DFT results

[SevenNet-0 (machine-learned potential)] Y2Sc6N (space group Fm-3m): Voigt–Reuss–Hill shear modulus = 7.00 GPa, E_VRH = 20.19 GPa, single-crystal elastic constant C11 = 63.19 GPa, single-crystal elastic constant C12 = 54.42 GPa, single-crystal elastic constant C44 = 9.59 GPa, Hill-averaged Poisson ratio = 0.441
[PBEsol] Au3AlGa2Se6 (space group C2/m): Voigt–Reuss–Hill shear modulus = 15.26 GPa, E_VRH = 42.40 GPa, largest normal-mode wavenumber at the simulation cell's Brillouin-zone center = 318.1 cm^-1, excess enthalpy over a mechanical mixture of R-3m AuAlSe2 and R-3m AuGaSe2 = 0.969 meV per atom, Hill-averaged Poisson ratio = 0.390, vL (polycrystal) = 3.380 km s⁻¹
[PET-MAD-S 1.6+D3(BJ) (machine-learned potential)] Sr3Ca2ZnN3Cl3 (space group Cm): Voigt–Reuss–Hill shear modulus = 37.05 GPa, E_VRH = 91.50 GPa, largest normal-mode wavenumber at the simulation cell's Brillouin-zone center = 449.1 cm^-1, excess enthalpy over a mechanical mixture of R3m SrCaNCl and R3m SrZnNCl = -48.51 meV per atom, Hill-averaged Poisson ratio = 0.235, vL (polycrystal) = 5.261 km s⁻¹
[LDA] HfRuI6 (space group P-31m): Voigt–Reuss–Hill shear modulus = 10.84 GPa, E_VRH = 26.72 GPa, single-crystal elastic constant C11 = 27.36 GPa, single-crystal elastic constant C12 = 6.59 GPa, single-crystal elastic constant C13 = 9.73 GPa